We ran r2SCAN on interstitial B at the Al3Sc(111)/Ta-terminated WC-type TaN(0001) interface (one solute atom per 0.87 nm², matched at 1:4 surface cells, rotated by 0°, TaN strained by -1.6% and -1.6%) (remark: this method missed its lab check; an idealized interface, with no sites tried inside the TaN; the host has moments that may be an artifact; the conductor would break within itself first) and found that its Rice-Wang change in the work of separation per solute atom (negative if embrittling) (solute on the Al3Sc fracture surface) is -0.11 eV and its change in the work of separation per area (solute on the Al3Sc fracture surface) is -0.02 J/m².
When B incorporated on the Si sublattice where Si-terminated CoSi2(111) meets Ta-terminated WC-type TaN(0001) in a coincidence lattice (one solute atom per 0.86 nm², matched at 7:12 surface cells, rotated by 10.9°, TaN strained by -2.2% and -2.2%) is calculated with r2SCAN (remark: this method missed its lab check; an idealized interface, with no sites tried inside the TaN; the conductor would break within itself first), the Rice-Wang change in the work of separation per solute atom (negative if embrittling) (solute on the CoSi2 fracture surface) is 1.03 eV and the change in the work of separation per area (solute on the CoSi2 fracture surface) is 0.19 J/m².
When Ru (hcp) sigma-7 (21-30)[0001] symmetric tilt boundary containing Zn (one solute atom per 0.61 nm²) is calculated with PBEsol (remark: only its sign in r2SCAN was checked against measurements; the host has moments that may be an artifact), the Rice-Wang change in the work of separation per solute atom (negative if embrittling) (solute at its most stable site on either fracture surface) is -1.20 eV.
We ran RPBE on Ni at the Ru(0001)/β-Si3N4(0001) coincidence interface (one solute atom per 1.58 nm², matched at 25:3 surface cells, rotated by 30°, Si3N4 strained by 2.6% and 2.6%) (remark: the same calculation in r2SCAN missed its lab check; an idealized interface, with no sites tried inside the Si3N4) and found that its Rice-Wang change in the work of separation per solute atom (negative if embrittling) (solute on the Ru fracture surface) is 0.29 eV.
We ran RPBE on W at the Σ11 (113)[1-10] symmetric tilt grain boundary in fcc Rh (one solute atom per 0.84 nm²) (remark: only its sign in r2SCAN was checked against measurements) and found that its Rice-Wang change in the work of separation per solute atom (negative if embrittling) (solute at its most stable site on either fracture surface) is -0.08 eV.
We ran RPBE on N at the Σ5 (310)[001] symmetric tilt grain boundary in fcc Cu (one solute atom per 0.81 nm²) (remark: only its sign in r2SCAN was checked against measurements) and found that its Rice-Wang change in the work of separation per solute atom (negative if embrittling) (solute at its most stable site on either fracture surface) is -0.54 eV.
We ran PBEsol on the Σ3 (112)[1-10] symmetric tilt CSL boundary in CsCl-type NiAl with Ni substituted by Cu (one solute atom per 0.80 nm²) (remark: not checked against measurements) and found that its Rice-Wang change in the work of separation per solute atom (negative if embrittling) (solute at its most stable site on either fracture surface) is -0.32 eV.
We ran r²SCAN+rVV10 on interstitial O at the coincidence interface of Al-terminated θ-CuAl2(001) with two sheets of graphene (one solute atom per 1.08 nm², matched at 3:20 surface cells, rotated by 15°, graphene strained by 3.5% and -0.4%) (remark: the same calculation in r2SCAN missed its lab check; an idealized interface, with no sites tried inside the graphene) and found that its Rice-Wang change in the work of separation per solute atom (negative if embrittling) (solute on the graphene fracture surface) is 5.38 eV and its change in the work of separation per area (solute on the graphene fracture surface) is 0.80 J/m².
When Cl at the Σ11 (113)[1-10] symmetric tilt grain boundary in bcc Mo (one solute atom per 0.99 nm²) is calculated with r2SCAN (remark: only its sign was checked against measurements), the Rice-Wang change in the work of separation per solute atom (negative if embrittling) (solute at its most stable site on either fracture surface) is -4.10 eV and the change in the work of separation per area (solute at its most stable site on either fracture surface) is -0.67 J/m².
We ran r2SCAN on S substituting for Cu at the metastable form of the coincidence interface of Al-terminated θ-CuAl2(001) with N-terminated WC-type TaN(0001) (one solute atom per 1.08 nm², matched at 3:15 surface cells, rotated by 15°, TaN strained by 0.1% and -3.7%) (remark: this method missed its lab check; an idealized interface, with no sites tried inside the TaN; the clean interface may be only metastable; a lower structure may exist; the fracture surfaces are metastable; a lower, rearranged form isn't counted; the conductor would break within itself first) and found that its Rice-Wang change in the work of separation per solute atom (negative if embrittling) (solute on the CuAl2 fracture surface) is -0.95 eV and its change in the work of separation per area (solute on the CuAl2 fracture surface) is -0.14 J/m².
We ran r2SCAN on Mg-for-Al substitution at the Σ5 (310)[001] symmetric tilt grain boundary in RuAl of CsCl type (one solute atom per 0.84 nm²) (remark: not checked against measurements) and found that its Rice-Wang change in the work of separation per solute atom (negative if embrittling) (solute at its most stable site on either fracture surface) is -0.43 eV, its change in the work of separation per area (solute at its most stable site on either fracture surface) is -0.08 J/m² and its free-surface segregation energy from a substitutional site in bulk RuAl (negative if bound) (solute at its most stable site on either fracture surface) is -1.49 eV.
We ran r2SCAN on O at the Ir(111)/TaN(0001) coincidence interface with N-terminated WC-type TaN (one solute atom per 1.02 nm², matched at 16:13 surface cells, rotated by 13.9°, TaN strained by 2.7% and 2.7%) (remark: this method missed its lab check; an idealized interface, with no sites tried inside the TaN; the fracture surfaces are metastable; the host has moments that may be an artifact) and found that its Rice-Wang change in the work of separation per solute atom (negative if embrittling) (solute on the TaN fracture surface) is -3.31 eV and its change in the work of separation per area (solute on the TaN fracture surface) is -0.52 J/m².
We ran r2SCAN on interstitial C at the coincidence interface of NiAl(110) with bcc Ta(110) (one solute atom per 0.70 nm², matched at 2:3 surface cells, rotated by 0°, Ta strained by 0.1% and 0.1%) (remark: this method missed its lab check; an idealized interface, with no sites tried inside the Ta; the conductor would break within itself first) and found that its Rice-Wang change in the work of separation per solute atom (negative if embrittling) (solute on the Ta fracture surface) is -0.73 eV and its change in the work of separation per area (solute on the Ta fracture surface) is -0.17 J/m².
We ran r2SCAN on Co at the coincidence interface of Cu(111) with Si-terminated 3C-SiC(111) (one solute atom per 0.72 nm², matched at 13:9 surface cells, rotated by 13.9°, SiC strained by -1.4% and -1.4%) (remark: this method missed its lab check; an idealized interface, with no sites tried inside the SiC; the conductor would break within itself first) and found that its Rice-Wang change in the work of separation per solute atom (negative if embrittling) (solute on the Cu fracture surface) is 0.27 eV and its change in the work of separation per area (solute on the Cu fracture surface) is 0.06 J/m².
When θ-CuAl2 with Ru substituted on Al sites at the (112)[1-10] symmetric tilt grain boundary (one solute atom per 0.83 nm²) is calculated with r2SCAN (remark: not checked against measurements; a lower, rearranged form isn't counted; the fracture surfaces are metastable), the Rice-Wang change in the work of separation per solute atom (negative if embrittling) (solute at its most stable site on either fracture surface) is 0.13 eV, the change in the work of separation per area (solute at its most stable site on either fracture surface) is 0.03 J/m² and the free-surface segregation energy from a substitutional site in bulk CuAl2 (negative if bound) (solute at its most stable site on either fracture surface) is -0.92 eV.
We ran r2SCAN on interstitial C at the coincidence interface of tetragonal WSi2(110) with Ti-terminated TiN(111) (one solute atom per 0.71 nm², matched at 4:9 surface cells, rotated by 0.2°, TiN strained by 1.2% and 0.4%) (remark: this method missed its lab check; an idealized interface, with no sites tried inside the TiN; the conductor would break within itself first) and found that its Rice-Wang change in the work of separation per solute atom (negative if embrittling) (solute on the TiN fracture surface) is -0.95 eV and its change in the work of separation per area (solute on the TiN fracture surface) is -0.21 J/m².